Calculated properties

At the r2SCAN level, the (0 0 1) face of YCoGa5 [P4/mmm, #123] (terminated by YGa over 2 Ga) shows an electron work function of 3.38 eV.
According to r2SCAN+rVV10 with HSE06 band edges, P on Si's site in SiSe2 [P21/c] (site 4e at 0.36 0.2 0.36) has a no. of unpaired electrons for defect charge +1 of 0.00, a no. of unpaired electrons for defect charge 0 of 1 and a no. of unpaired electrons for defect charge -1 of 0.00.
At the r2SCAN+rVV10 level, a neutral indium vacancy (VIn) in ordered InSb0.25As0.75 [P-43m, #215] (In-rich) shows a formation enthalpy of 3.21 eV.
At the r2SCAN+rVV10 with HSE06 band edges level, Nb vacancy in NbS4 [C2/c] (in the growth that favours it most) (remark: further charges may be stable; From another starting structure this defect rearranged the whole cell, so a lower form exists, its energies are upper limits, and its levels may be wrong) shows a formation energy with the Fermi level at midgap of 1.20 eV.